Calculated properties

Compound & Symmetry & System & Functional & Remark & Result & measured \\
\hline
HfTi2Zn3 & P4/mmm & - & r2SCAN & - & lowest optical phonon at the zone centre (negative if imaginary) 100.6 cm⁻¹ & - \\
SrAs2S4 & P1 & - & AM05 & doubtful: it includes the strain energy of another functional's geometry & formation energy -0.63 eV per atom & - \\
ZnBeSeTe & P3m1, #156 & at 1 GPa & r2SCAN & - & change in volume -1.501 % & - \\
Ge5STe4 & R-3m & - & LDA & doubtful: the gap is so narrow that the bands may be inverted & mean electron effective mass 0.03 electron masses & - \\
AlCu$_{2}$BaS$_{4}$ & I-42m, #121 & - & r2SCAN & doubtful & resistivity from phonons at 300 K (in the basal plane) 106.9 μΩ cm; resistivity from phonons at 300 K (along c) 216.7 μΩ cm; electron-phonon coupling constant λ 0.617; electrons' mean free path at 300 K 2.954 nm & - \\
ScCuSi & P63/mmc & -0.8% biaxial strain in the (0001) plane & PET-MAD-S 1.6 (machine-learned potential) & without LO-TO splitting & highest zone-center phonon frequency 370 cm⁻¹ & - \\
AlZnPdRh & P4mm, #99 & at 6 GPa & MACE-MPA-0 (machine-learned potential) & - & lowest optical phonon at the zone centre (negative if imaginary) 120.1 cm⁻¹ & - \\
TiPtNi2 & Cmcm & - & HSE06 & doubtful: it includes the strain energy of another functional's geometry & formation energy -0.66 eV per atom & - \\
Ti2VCN2 & I4/mmm & - & optB88-vdW & - & formation energy -1.53 eV per atom & - \\
Cu$_{3}$N & Pm-3m, #221 & +1.5% uniaxial strain along [111] & r2SCAN+rVV10 & doubtful: the gap is so narrow that the bands may be crossed or inverted & theoretical smallest direct gap 0.664 eV & Cu3N (Pm-3m): smallest direct gap 1.79 eV (direct Tauc gap, N-rich film sputtered in pure N2 at 3.5 Pa, surface oxidised, transmission) \\
AgNaO & Cmme, #67 & - & PBEsol & - & bulk modulus 60 GPa & - \\
SrMg2O3 & Immm & - & LDA & - & theoretical band gap 3.46 eV & - \\
WPtRu & P4/nmm & - & PET-OMat-S (machine-learned potential) & - & elastic constant C44 94.13 GPa; Poisson's ratio (Hill average) 0.321; longitudinal speed of sound in a polycrystal 4.758 km/s; transverse speed of sound in a polycrystal 2.446 km/s; elastic Debye temperature 329.2 K & - \\
Ir$_{2}$NbZr$_{2}$ & Immm, #71 & on the lattice of Zr2NbCo2 & r2SCAN & - & lowest optical phonon at the zone centre (negative if imaginary) 44.50 cm⁻¹ & - \\
Sn$_{2}$Si$_{2}$Ge & R3m, #160 & -0.8% uniaxial strain along [0001] & optB88-vdW & - & density of states within about 0.2 eV of the Fermi level 0.034 states/eV per atom; energy relative to the unstrained cell 0.606 meV/atom; uniaxial stress, positive in tension -0.893 GPa & - \\
B2CS & I-42d & - & sX-LDA & - & theoretical smallest direct gap 1.850 eV & - \\
GaIn$_{2}$Sr$_{6}$Si$_{3}$ & C2, #5 & - & r2SCAN & - & volume 31.2 Å³ per atom & - \\
K2GaF5 & P4/mmm & - & r2SCAN+D3(BJ)-ATM & doubtful & hole mass (harmonic mean over directions) 3.830 m_e & - \\
MgHg3ZnTe5 & R3m & - & r2SCAN & - & lattice constant a 4.572 Å; lattice constant c 55.93 Å; density 6.540 g/cm³; mean distance to the nearest neighbour 2.774 Å; shortest distance from Hg to its first shell of neighbours 2.822 Å; longest distance from Hg to its first shell of neighbours 2.848 Å & - \\
Sc$_{2}$SrS$_{4}$ & I422, #97 & - & HSE06 & - & theoretical smallest direct gap 2.773 eV; hole mass (harmonic mean over directions) 1.069 m_e & - \\
SnZrSe4 & I-4 & - & rev-vdW-DF2 & - & formation energy -0.61 eV per atom & - \\
K2Se & Fdd2 & - & RS-DDH & - & theoretical band gap 3.86 eV & - \\
Al$_{2}$La$_{4}$O & I4/mmm, #139 & on the lattice of La4Ga2O & HSE06 & - & density of states within about 0.2 eV of the Fermi level 0.538 states/eV per atom & - \\
Sn$_{5}$SSe$_{3}$Te & I4mm, #107 & - & vdW-DF-cx & - & volume 28.0 Å³ per atom & - \\